Calculated properties

formula	space group	system	functional	volume per atom [Å³/atom]
chalcopyrite Ga<sub>0.5</sub>Al<sub>0.5</sub>P	-	+1.5% biaxial strain in the (001) plane	GFN1-xTB (tight binding)	22.2
Ge<sub>2</sub>PbSi	C2/m, monoclinic	-	HSE06 hybrid DFT	26.0
As<sub>4</sub>Mg<sub>2</sub>Sr<sub>3</sub>	C2/m, monoclinic	-	r2SCANh	26.5
In<sub>6</sub>PSb<sub>5</sub>	C222, orthorhombic	at 1 GPa	DFT (PBEsol)	32.2